DFT results

1. a-HfO2/ML-WS2, Hf atom (bonded to 6 O at 1.96 to 2.30 Å; 1.9 Å from the defect's centre; 2.2 Å into the amorphous HfO2 from the interface) at an O vacancy (charge +2; 1.1 Å into the amorphous HfO2 from the interface) in a stack: HSE06 on HSE06+D3(BJ) geometries (remark: one small model of the interface; atoms move off their sites; the defect has rebonded away from its first site) intrinsic-atomic-orbital (IAO) charge of Hf (ground state) 1.61 e
2. o-hafnium oxide (space group Pca2_1, no. 29), Si at the Hf position, total magnetic moment 1 μB for q = -1 and 0 μB for q = -2: r²SCAN + one-dimensional multiphonon theory with HSE06 coupling (remark: such values missed their lab check badly, and real capture can be far faster) direct multiphonon capture cross-section at 300 K (electron capture at charge -1) 1.6e-17 cm²
3. BiSbTe3 (space group P2/m, no. 10), Sn at the Te position, ordered alloy, Wyckoff 2n, coordinated by 1 Sb and 2 Bi at an average distance of 3.04 Å: HSE (remark: a further charge may be stable; this method missed its lab check) lowest stable charge -2 e
4. CHNH* fragmentation step giving CH* + NH* on a RuAl(110) slab with an Al/Ru mixed termination: RPBE//rev-vdW-DF2 (remark: not checked against measurements) reaction energy (each species adsorbed separately) -0.45 eV
5. monoclinic ZrO2(-111), initially bare, with O replaced by 2 F at 0.8 per nm², recoil ejection of F from the surface, F atom 0.18 Å below the topmost atom, with 2 F-Zr bonds to the surface, recoil along the outward surface normal, 1.33 nm² cell, 0 K: RPBE on r²SCAN geometries (remark: not checked against measurements) frozen-atom removal energy (to take neutral F far away with every atom frozen) 6.74 eV
6. reaction Cu(P(CH3)3)(acac)* → Cu(acac)* + P(CH3)3* on Al-terminated θ-CuAl2(001) precovered with 5.5 CH3 per nm², 1.83 nm² cell, acac: acetylacetonate: rev-vdW-DF2 (remark: this method missed its lab check on clean surfaces' barriers; the surface itself rearranges; the layer rearranges into a higher form than its reference, and a lower one may exist; it may split as it lands; the saddle has no imaginary mode on a rigid slab; further bonds break past the saddle) activation barrier from the adsorbed reactant 1.52 eV
7. initially bare bixbyite Y2O3(111) surface after replacement of 3.1 O/nm² with Br (2 Br per O replaced), 1.94 nm^2 surface supercell: rev-vdW-DF2//r²SCAN+rVV10 (remark: a rebuilt layer, which a real surface needn't reach) shift of the vacuum level from the unmodified surface (against the potential deep in the slab) 1.44 eV
8. the gas-phase dissociative electron attachment e⁻ + NiH(dmamp) → NiH + dmamp⁻, dmamp: 1-dimethylamino-2-methyl-2-propoxo: r²SCAN-D4//ωB97X-D3(BJ) (remark: not checked against measurements) thermochemical threshold energy at 0 K 2.05 eV
9. Sc in place of one Co atom 2.1 Å below the Al/Co-terminated CoAl(110) surface: BEEF-vdW on rescaled rev-vdW-DF2 geometries (remark: the same calculation in rev-vdW-DF2 missed its lab check on pure metals; run without spin, though it may be magnetic) substitution energy (Sc taken from solid Sc, Co returned to ferromagnetic solid Co) 0.96 eV, segregation energy (from the like site 4.1 Å deep, negative if this site is favored) -1.14 eV
10. non-crystalline Ga2O3, O atom (bonded to 3 Ga; 3.95 Å from the defect) (the lower in shift of 2 such) at interstitial H (charge +1; as a hydroxyl; nearest metals Ga at 2.4 Å, Ga at 2.5 Å, Ga at 2.7 Å, Ga at 3.0 Å and Ga at 3.5 Å): r²SCAN (remark: not checked against measurements; a learned potential made the glass; includes a lasting rearrangement of the glass; without the cell's charged background, about 0.2 eV higher per unit of positive charge; with the core hole its sign may differ) initial-state O 1s binding-energy shift (relative to its element's mean in the defect-free film) -0.44 eV, initial-state O 1s binding-energy shift (relative to the same atom without the defect) -0.02 eV
11. perovskite SrZrO3 with 1 Mg for Sr in 8 formula units, stress-free, space group Pm: DD-PBE0 on r²SCAN+rVV10 geometries (remark: not checked against measurements) calculated band gap 5.82 eV
12. unmodified iridium (111), ordered monolayer of the alkyne C6H10 (R-C≡CH → RCC* + ½ H2, R = butyl), packing density 3.93 molecules/nm², 1 per supercell: BEEF-vdW on rev-vdW-DF2 geometries (remark: this kind of calculation missed its lab check; such changes were mostly too negative) change in work function on coating -1.75 eV